Computed values

formula & system & method & remark & binding energy (positive if bound) relative to interstitial H 5.2 Å into the amorphous Al2O3 (Fermi level at the VBM of amorphous InGaZnO4) [eV] & binding energy (positive if bound) relative to interstitial H 5.2 Å into the amorphous Al2O3 (Fermi level at mid-gap of amorphous InGaZnO4) [eV] & binding energy (positive if bound) relative to interstitial H 5.2 Å into the amorphous Al2O3 (Fermi level at the CBM of amorphous InGaZnO4) [eV] \\
\hline
O-deficient site (V_O) with added H close to the a-Al$_{2}$O$_{3}$/a-InGaZnO$_{4}$ interface & 1.4 Å into the amorphous Al2O3 from interface 2 & DFT (r2SCAN) & one site in one model; a nearby site is lower; a lower state of another sort isn't counted; a lower structure may be missing; the passivant doesn't stay bonded at the defect; includes a wider rearrangement of the stack; its depth differs with its charge; not checked against measurements & -0.22 & -0.22 & -0.22 \\